TcPbCl6 (No. 12); r2SCAN+rVV10; Néel transition temperature 37 K; magnetic transition temperature (MFA) 52 K; TCW -58 K; magnon bandwidth 9.2 meV; largest spin-wave velocity 6.8 km s⁻¹; lowest spin-wave speed c_min 3.2 km s⁻¹